Computed values

Li2AgIn (F-43m) was studied in TASK (remark: not checked against measurements), where its spin-summed Fermi surface area equals 31.1 Å⁻², its vF (Fermi-surface average) equals 12.1 ×10⁵ m/s and its g(EF), electronic density of states per atom at the Fermi level equals 0.289 states/(eV atom).
Titanium incorporated on the silicon sublattice (TiSi) in 4H-silicon carbide (minimum-energy configuration at every charge state) was studied in hybrid DFT (HSE06) (remark: a charge isn't stable at this strain; not checked against measurements), where its CTL (0/-1) referenced to the valence band edge, -2% in-plane biaxial strain on (001) equals 3.079 eV.
Within DLPNO-CCSD(T)/CBS//B3LYP-D4 plus ωB97M-V/SMD solvation, the aqueous reaction HBr + Al(OH)2(OAl(OH)2(H2O))(H2O) → AlBr(OH)2(H2O) + Al(OH)3(H2O) (undissociated molecules at 1 mol/L in pure water, no explicit solvent) (remark: checked against only a few measurements) is found to have a ΔG at 25 °C of -2.3 kJ mol⁻¹.
transfer of the cyclic CCHCHCHCH ligand from adsorbed Ir(cyclo[CCHCHCHCH])(CH2CHCHCH2) to the Ir(211) surface, giving Ir(CH2CHCHCH2)* and cyclo[CCHCHCHCH]* was studied in optB88-vdW//rev-vdW-DF2 (remark: this method puts whole depositions too far uphill), where its reaction energy E_rxn, non-interacting separate adsorbates equals 0.20 eV.